First-principles data

[HSE06] monoclinic Ga₂O₃, substitutional tin impurity at the gallium site paired with a substitutional lithium impurity at the gallium site (Sn_Ga–Li_Ga), charge 0, spin 1/2, on the Ga site with 6 O at a mean 2.00 Å and the Ga site with 6 O at a mean 2.00 Å, about C1 symmetry, nucleus: Ga with 6 O at 1.93 to 2.05 Å, 2.05 Å from the atom with the most spin (remark: the isotropic part lacks core polarization): ⁶⁹Ga A-tensor eigenvalue of least magnitude = -44.1 MHz, ⁶⁹Ga principal hyperfine coupling constant (second largest in magnitude) = -44.5 MHz, gallium-69 hyperfine parameter along the principal axis of strongest coupling = -45.6 MHz
[PBEsol ΔSCF on r2SCAN+rVV10 geometries] a-SiO₂ with F coverage of 4.1 nm⁻², Cl atom (bonded to Al) of intact adsorbed AlMe2Cl, coverage 0.69 per nm² (remark: not checked against measurements; one small patch, and a learned potential made the glass; the surface is metastable, as it has a lower form; at best metastable, as a reacted form is lower): Cl 2p3/2 core-electron binding-energy shift relative to molecular dimethylaluminium chloride in the gas phase, Cl bound to Al = -0.96 eV